We ran DFT (PBEsol) on a Hf substitutional on Ta (Hf_Ta) in orthorhombic YTaSi₂ (space group Pmc2₁) (doped with 12.5% hafnium) and found that its density of states within about 0.4 eV of the Fermi level is 0.334 states/eV per atom. We ran DFT (PBE) on Hf substituting for Nb in Ta2NbSi6 (space group C222) (1 in 4) and found that its density of states within about 0.4 eV of the Fermi level is 0.305 states/eV per atom.